First-principles data

1. orthorhombic Ca2Pb (dicalcium plumbide) [Pnma, #62], (100)-oriented surface, 18.4 Å thick: PBEsol electron affinity χ 2.53 eV
2. monoclinic AlGa2BAs4 (010) [Cm, #8], 9.6 Å thick: r2SCAN electron affinity χ 4.32 eV
3. InGaSe3 [C2/m], sheet, 2 layers: r2SCAN+D3(BJ) electron affinity χ 5.01 eV
4. ScInAl2N4 [C2/m], (010) surface, 7.6 Å film: r2SCAN electron affinity χ 4.12 eV
5. monoclinic SnHfSe4 [P2_1/m, #11], two-dimensional (2D) nanosheet, layer count 2: LDA electron affinity χ 5.48 eV
6. LaHI2, neutral V_La in a sheet, 64-atom simulation cell: r2SCAN electron affinity χ 5.48 eV
7. Na2ZnSiSe4 [I-4], (100) surface, 10.0 Å film: LDA electron affinity χ 3.60 eV
8. AsO2 [Pnma], sheet, 2 layers: TASK electron affinity χ 4.29 eV
9. Tl2HgBr4 [C2/m], (110) surface, 8.4 Å film: TASK electron affinity χ 2.95 eV
10. monoclinic BiSb5Se6Te3 [Cm, #8], two-dimensional (2D) nanosheet, 1L: rVV10 electron affinity χ 4.98 eV
11. SrGaAlS4 [P4/nbm], (100) surface, 11.0 Å film: HSE06 electron affinity χ 3.17 eV
12. tetragonal HgSn2S3 (100) [I4/mmm, #139], 7.9 Å thick: r2SCAN electron affinity χ 3.53 eV
13. trigonal PbLiRbCl6 (11-20) [P312, #149], 6.6 Å thick: r2SCAN electron affinity χ 5.83 eV
14. TlI3 [Pnma], (010) surface, 9.3 Å film: HSE06 electron affinity χ 4.17 eV
15. CoCrS2Br2 [P21/m], sheet, 1 layer: vdW-DF electron affinity χ 5.55 eV
16. rhombohedral SnCdPb3S5 (11-20) [R3m, #160], 8.2 Å thick: vdW-DF2 electron affinity χ 3.61 eV
17. hexagonal NaSe (sodium diselenide) [P6_3/mmc, #194], (11-20)-oriented surface, 7.0 Å thick: PBEsol electron affinity χ 3.50 eV
18. orthorhombic PbZrF6 (lead hexafluorozirconate) [Cmme, #67], (110)-oriented surface, 6.2 Å thick: PBEsol electron affinity χ 2.88 eV
19. rhombohedral CrI3 (chromium triiodide) [R-3, #148], two-dimensional (2D) nanosheet, layer count 2: HSE06+D3(BJ) electron affinity χ 4.56 eV
20. cubic LaOH (110) [F-43m, #216], 11.9 Å thick: PBEsol electron affinity χ 1.19 eV
21. trigonal Sn2PbSe2Te (11-20) [P3m1, #156], 6.5 Å thick: HSE06 electron affinity χ 3.86 eV
22. monoclinic NbRhO4 (001) [P2/c, #13], 12.8 Å thick: v2-sregTM electron affinity χ 5.47 eV
23. tetragonal BaGeAs2 (110) [I-42d, #122], 15.8 Å thick: LDA electron affinity χ 3.39 eV
24. orthorhombic ordered W0.5Mo0.5Te2 [Cmm2, #35], two-dimensional (2D) nanosheet, layer count 2: rVV10 electron affinity χ 3.92 eV
25. tetragonal IrCs2FCl5 (100) [I4mm, #107], 7.1 Å thick: HSE06 electron affinity χ 5.36 eV
26. Cd3HgO4 [Pmn21], (010) surface, 12.7 Å film: HSE06 electron affinity χ 5.46 eV
27. monoclinic ScLiI4 [C2/m, #12], two-dimensional (2D) nanosheet, layer count 4: MS2 electron affinity χ 4.42 eV
28. monoclinic CdFrI3 (001) [C2/m, #12], 6.1 Å thick: PBEsol electron affinity χ 2.73 eV
29. Ba3Si2As4 [C2/c], (001) surface, 9.7 Å film: HISS+SOC electron affinity χ 2.68 eV
30. Cd2Zn3S2Se3 [Imm2], (100) surface, 8.0 Å film: r2SCAN electron affinity χ 3.89 eV
31. monoclinic Ba2GeO2Te2 (010) [P2_1/m, #11], 9.6 Å thick: PBEsol electron affinity χ 3.60 eV
32. monoclinic Sn5S6 (010) [C2/m, #12], 11.2 Å thick: HISS electron affinity χ 4.19 eV